At the HSE06 level, Cd5Be3S7Te in Cm (-3% uniaxial strain along [010]) shows a maximum distance from Be to its first-shell neighbors of 2.390 Å and an average lateral strain of 0.833 %.

According to HSE06, BeCdSe3Zn in Imm2 (uniaxial [010] strain of -1.2%) has a maximum distance from Be to its first-shell neighbors of 2.294 Å and an average lateral strain of 0.324 %.